Computed values

## Pt2Si in P-62m, (11-21) surface
RPBE results
adsorption energy of CO calculated with the RPBE functional: -1.374 eV

## TaWB in Cmcm, (010) surface, slab: large
RPBE results
adsorption energy of CO calculated with the RPBE functional: -1.43 eV

## LiSn₃Se₄ in #139, (0 0 1) face
RPBE results
adsorption energy of CO calculated with the RPBE functional: -0.14 eV
adsorption energy of COOH calculated with the RPBE functional: 0.06 eV
DFT-RPBE adsorption energy of CO relative to that of COOH: -0.20 eV

## WRu₂Zn in #225, (1 1 0) face
RPBE results
adsorption energy of CO calculated with the RPBE functional: -1.84 eV

## Zr₄C₃N in #166, (011̄8) face
RPBE results
adsorption energy of CO calculated with the RPBE functional: -1.25 eV

## ZrNi₄Zn in #216, (1 1 1) face
RPBE results
adsorption energy of CO calculated with the RPBE functional: -1.69 eV
adsorption energy of COOH calculated with the RPBE functional: -1.11 eV
DFT-RPBE adsorption energy of CO relative to that of COOH: -0.58 eV

## Sr₂Pt₅Cu₅ in #65, slab: large
RPBE results
remark: −1.23 eV on another face
adsorption energy of CO calculated with the RPBE functional: -1.97 eV

## Nb₇Ni₆ in #166, (0001) face, slab: large
RPBE results
adsorption energy of CO calculated with the RPBE functional: -2.00 eV

## InSb4Te7 in P-3m1, (0001) surface
RPBE results
adsorption energy of CO calculated with the RPBE functional: -0.01 eV

## PuIrGe₂ in #71, (1 0 5) face
RPBE results
adsorption energy of CO calculated with the RPBE functional: -1.476 eV

## TaFeSi₂ in #55, (0 0 1) face, slab: large
RPBE results
adsorption energy of CO calculated with the RPBE functional: -1.483 eV

## MgCoSi₂ in #63, (0 4 1) face
RPBE results
adsorption energy of CO calculated with the RPBE functional: -1.24 eV